Calculations on Cr4SiSe8 (space group F-43m) with r2SCAN meta-GGA yield a DOS effective mass md* of the conduction band of 0.25 m_0, an effective density of states for electrons at T = 300 K of 3.1e+18 per cm³, an energy distance to the next-lowest conduction band with the same spin orientation of 0.68 eV, a mh of 4.8 m_0, a density of states effective mass of holes of 7.8 m_0 and a valence band effective density of states Nv at 300 K of 5.5e+20 per cm³.
With r2SCAN+rVV10, we obtain for CsLiTlSb (space group R3m) a DOS effective mass md* of the conduction band of 1.1 m_0, an effective density of states for electrons at T = 300 K of 3.1e+19 per cm³, an energy separation to the next conduction band of 1.31 eV, a mh of 0.47 m_0, a density of states effective mass of holes of 1.4 m_0 and a valence band effective density of states Nv at 300 K of 4.1e+19 per cm³.
With r2SCAN+U, we obtain for NiV2O6 (space group P42/mnm) a DOS effective mass md* of the conduction band of 2.1 m_0, an effective density of states for electrons at T = 300 K of 7.7e+19 per cm³, an energy distance to the next-lowest conduction band with the same spin orientation of 0.06 eV, a mh of 2.7 m_0, a density of states effective mass of holes of 4.4 m_0 and a valence band effective density of states Nv at 300 K of 2.3e+20 per cm³.
With r2SCAN meta-GGA, we obtain for Sr3MgPtO6 (space group R-3c) a DOS effective mass md* of the conduction band of 20 m_0, an effective density of states for electrons at T = 300 K of 2.3e+21 per cm³, an energy separation to the next conduction band of 0.00 eV, a mh of 2.5 m_0, a density of states effective mass of holes of 3.6 m_0 and a valence band effective density of states Nv at 300 K of 1.7e+20 per cm³.
Calculations on Na4IrO5 (space group P-1) with r2SCAN meta-GGA yield a DOS effective mass md* of the conduction band of 14 m_0, an effective density of states for electrons at T = 300 K of 1.3e+21 per cm³, an energy distance to the next-lowest conduction band with the same spin orientation of 0.00 eV, a mh of 19 m_0, a density of states effective mass of holes of 16 m_0 and a valence band effective density of states Nv at 300 K of 1.6e+21 per cm³.
With r2SCAN meta-GGA, we obtain for LiAuF5 (space group P-1) a DOS effective mass md* of the conduction band of 22 m_0, an effective density of states for electrons at T = 300 K of 2.7e+21 per cm³, an energy separation to the next conduction band of 0.00 eV, a mh of 11 m_0, a density of states effective mass of holes of 16 m_0 and a valence band effective density of states Nv at 300 K of 1.5e+21 per cm³.
Calculations on Zn2NiWO6 (space group P21/c) with r2SCAN+U yield a DOS effective mass md* of the conduction band of 2.0 m_0, an effective density of states for electrons at T = 300 K of 7.2e+19 per cm³, an energy distance to the next-lowest conduction band with the same spin orientation of 0.00 eV, a mh of 3.7 m_0, a density of states effective mass of holes of 5.9 m_0 and a valence band effective density of states Nv at 300 K of 3.6e+20 per cm³.
Calculations on Tl2PdPt3S6 (space group P-3m1) with r2SCAN meta-GGA yield a DOS effective mass md* of the conduction band of 1.3 m_0, an effective density of states for electrons at T = 300 K of 3.7e+19 per cm³, an energy separation to the next conduction band of 0.42 eV, a mh of 0.44 m_0, a density of states effective mass of holes of 1.7 m_0 and a valence band effective density of states Nv at 300 K of 5.5e+19 per cm³.
Calculations on Tl2ZrI2Br4 (space group C2/m) with r2SCAN+rVV10 yield a DOS effective mass md* of the conduction band of 2.9 m_0, an effective density of states for electrons at T = 300 K of 1.2e+20 per cm³, an energy separation to the next conduction band of 0.00 eV, a mh of 1.6 m_0, a density of states effective mass of holes of 5.0 m_0 and a valence band effective density of states Nv at 300 K of 2.8e+20 per cm³.
Calculations on ordered CaSn0.5Ge0.5Te2 (space group P2/m) with r2SCAN+rVV10 yield a DOS effective mass md* of the conduction band of 0.38 m_0, an effective density of states for electrons at T = 300 K of 5.9e+18 per cm³, an energy separation to the next conduction band of 0.10 eV, a mh of 0.41 m_0, a density of states effective mass of holes of 0.37 m_0 and a valence band effective density of states Nv at 300 K of 5.6e+18 per cm³.
With r2SCAN meta-GGA, we obtain for KZn4As3 (space group R-3m) a DOS effective mass md* of the conduction band of 0.18 m_0, an effective density of states for electrons at T = 300 K of 1.9e+18 per cm³, an energy separation to the next conduction band of 0.81 eV, a mh of 0.46 m_0, a density of states effective mass of holes of 0.97 m_0 and a valence band effective density of states Nv at 300 K of 2.4e+19 per cm³.
With r2SCAN+rVV10, we obtain for SrCuPS4 (space group I-4) a DOS effective mass md* of the conduction band of 5.5 m_0, an effective density of states for electrons at T = 300 K of 3.2e+20 per cm³, an energy separation to the next conduction band of 0.73 eV, a mh of 4.4 m_0, a density of states effective mass of holes of 9.8 m_0 and a valence band effective density of states Nv at 300 K of 7.7e+20 per cm³.